K2BaYSe3Br (space group P21/m) | r2SCAN with the gap of HSE06, with independent particles | imaginary part of the film's refractive index at 193 nm: 1.15 | index of refraction of the film at 193 nm: 2.16
Hg3Zn4Se7 (space group P63) | HSE06 hybrid DFT | theoretical minimum direct band gap: 1.19 eV
cubic cadmium(II) sulfide (space group F-43m) | r2SCAN meta-GGA | theoretical density: 4.73 g/cm3 | signed distance to the hull of all other phases (positive above): -414 meV atom⁻¹ | atomization energy per atom: 2.82 eV atom⁻¹ [measured: density 4.82 g/cm³ (cubic); CdS (P63mc): cohesive energy 2.85 eV per atom (Born-Haber cycle)]
Sc2WO6 (space group P321) | HSE06 hybrid DFT | enthalpy of formation: -3.0 eV atom⁻¹
TiMn (space group Pm-3m) | r2SCAN+DMFT at 600 K with a fixed double counting | energy gap of the paramagnetic phase in the DMFT optical-response calculation: 0.0 eV | reflectance at a wavelength of 5000 nm from dynamical mean-field theory: 95 % | flat-surface solar absorptivity calculated by DMFT: 39 %
Tb2Hf2O7 pyrochlore | HSE06 hybrid DFT (remark: 4f levels left out) | theoretical minimum direct band gap: 4.80 eV
Ca5Ir3O12 (space group P-62m) | r2SCAN meta-GGA | luminous transmittance in daylight (10 nm film): 76 % | plasmonic FOM (−Re ε/Im ε) at 633 nm: 0.00 | reflectivity at 633 nm: 19 % | 633 nm reflectivity contrast between light polarizations: 3 points | ⟨ε_2^inter⟩ (λ = 800–2500 nm): 1.1 | spectrally averaged (700–1350 nm) volume-normalised absorption of a small nanosphere in water: 2.0 μm² per μm³
NaAg3Ni2O6 (space group R-3c), temperature: 600, bands: hse06, carriers: electrons, doping: 19 | AMSET without the carriers' screening of phonons (r2SCAN's bands fitted to HSE06's, with spin-orbit coupling) | AMSET thermopower at n = 10¹⁹ cm⁻³ and T = 600 K: -536 μV/K | AMSET power factor at 600 K and optimal electron doping: 59.2 μW/(cm K²) | AMSET-calculated best-axis power factor (PF) at 600 K, maximized over electron concentration: 79.0 μW/(cm K²) | best-to-worst-axis S²σ ratio at 600 K from AMSET, at the electron concentration that maximizes the best-axis S²σ: 4.0 | peak n-type ZT at 600 K with an assumed lattice thermal conductivity: 1.79
Mg3CrV2F12 (space group P-1) | r2SCAN meta-GGA | magnetic moment per atom: 0.0 μB per atom
Co2AlSi (space group Fm-3m) | r2SCAN meta-GGA | width of the photon-energy range with indefinite permittivity: 0.00 eV | chroma: 7 | L* value: 67 | a*: -1 | b*: -6 | lowest plasma energy E_p over electric-field directions: 5.75 eV
c-Zr3N4 (space group I-43d), carriers: electrons | PBEsol, with HSE06's band energies | μ_n from full matrix elements, maximum over axes: 500 cm2/V·s | n-type weighted mobility μ_n(m_d*/m_0)^(3/2): 250 cm2/V·s | electron transport lifetime τ_tr: 120 fs | absolute value of the Seebeck coefficient S at n = 10¹⁸ cm⁻³ (n-type, same model): 380 μV/K | percentage of n-type resistivity due to acoustic-phonon scattering, rounded to the nearest 5%: 10 % | conduction-band density-of-states mass from the HSE06 band structure: 0.63 m_0
KAl3SnBiSb3 (space group P3m1) | r2SCAN meta-GGA | shear modulus of elasticity: 21 GPa | E-modulus: 52 GPa
cadmium metagermanate perovskite(0 0 1) surface | r2SCAN meta-GGA | specific surface energy: 1.1 J m⁻²
WPt (space group Pmma) | r2SCAN+rVV10 | compression modulus: 332 GPa
Al3Ti5N9H2 (space group R3m) | r2SCAN meta-GGA | magnetic moment per atom: 0.0 μB per atom
LiMgTiNbO6 (space group R3) | r2SCANh | enthalpy of formation: -3.0 eV atom⁻¹